formula & symmetry & system & functional & formation energy E$_f$ [eV] \\
\hline
Ge2 In1 Sr5 & Fmmm & Ge$_{\mathrm{In}}$ (q = 0), 32-atom cell, from the pure elements & r2SCAN meta-GGA & -0.41 \\